DFT results

Compound; Space group; System; Theory; Remark; Result
trisilicon tetranitride (Si3N4); -; lattice Si atom given an initial recoil energy, structure: β-Si3N4, coordination: 4 N, cell: 182 atoms, temperature: 0 K, knock-on direction: [-0.11 -0.13 0.24 1], angle from direction to a bonded neighbor: 23°, impact parameter: 0.7 Å to N 1.6 Å ahead, recoil energy: 56.3 eV, one trajectory; PBEsol on r2SCAN geometries; not checked against measurements; potential energy over the perfect crystal's (at the trajectory's highest frame) 39.69 eV
gallium monoarsenide (GaAs); No. 216; lattice As atom given an initial recoil energy, E_recoil = 14.3 eV, single run, T = 0 K, N = 144 atoms, CN = 4 (Ga), PKA direction [0.75 0.4 1], 54° off the PKA→Ga bond vector, impact parameter b = 1.3 Å to As 3.8 Å ahead; r2SCAN molecular dynamics; -; potential energy over the perfect crystal's (at 679.82 fs) 9.80 eV
MgO; Fm-3m; recoiling Mg atom, bonded to 6 O, 184-atom cell at 0 K, kicked along [-0.03 0.87 1], 41° from pointing at a bonded neighbour, on a line that passes 0.2 Å from the Mg atom 3.0 Å ahead, one trajectory after a recoil of 39.1 eV; RPBE on r2SCAN geometries; not checked against measurements; potential energy over the perfect crystal's (at the trajectory's highest frame) 24.68 eV
Si; Fd-3m; recoiling Si atom, bonded to 4 Si, 144-atom cell at 0 K, kicked along [-1 0.19 0], 47° from pointing at a bonded neighbour, on a line that passes 1.5 Å from the Si atom 4.3 Å ahead, one trajectory after a recoil of 22.6 eV; r2SCAN molecular dynamics; -; "potential energy over the perfect crystal's (at 36.92 fs) 12.35 eV; potential energy over the perfect crystal's (at 56.41 fs) 13.76 eV; potential energy over the perfect crystal's (at 82.99 fs) 17.77 eV"
SiGe; F-43m; recoiling Si atom, bonded to 4 Ge, 144-atom cell at 0 K, kicked about 3° off [100], 53° from pointing at a bonded neighbour, on a line that passes 1.8 Å from the Ge atom 4.2 Å ahead, one trajectory after a recoil of 18.8 eV; r2SCAN molecular dynamics; -; "potential energy over the perfect crystal's (at 3.99 fs) 1.25 eV; potential energy over the perfect crystal's (at 5.01 fs) 1.88 eV; potential energy over the perfect crystal's (at 8.22 fs) 4.10 eV; potential energy over the perfect crystal's (at 11.67 fs) 5.97 eV; potential energy over the perfect crystal's (at 16.65 fs) 6.68 eV; potential energy over the perfect crystal's (at 24.25 fs) 6.09 eV"
aluminum(III) oxide (Al2O3); -; lattice O atom given an initial recoil energy, structure: corundum, PKA coordination: 4 Al, cell: 190 atoms, temperature: 0 K, recoil angle to [10-10]: ~3°, angle from head-on to a bonded neighbor: 39°, impact parameter: 0.2 Å (O atom 2.9 Å ahead), recoil energy: 56.3 eV, one trajectory; r2SCAN molecular dynamics; -; "potential energy over the perfect crystal's (at 2.59 fs) 5.02 eV; potential energy over the perfect crystal's (at 3.91 fs) 10.67 eV; potential energy over the perfect crystal's (at 5.78 fs) 14.38 eV; potential energy over the perfect crystal's (at 8.32 fs) 17.61 eV; potential energy over the perfect crystal's (at 12.29 fs) 17.21 eV; potential energy over the perfect crystal's (at 18.98 fs) 26.54 eV"
germanium (Ge); No. 227; lattice Ge atom given an initial recoil energy, PKA coordinated by 4 Ge, 144-atom supercell, 0 K, recoil direction [-1 0.19 0], 47° from the direction to a bonded neighbor, impact parameter 1.5 Å with the Ge atom 4.5 Å ahead, single trajectory, PKA energy 20.6 eV; PBEsol on r2SCAN geometries; not checked against measurements; potential energy over the perfect crystal's (at the trajectory's highest frame) 14.63 eV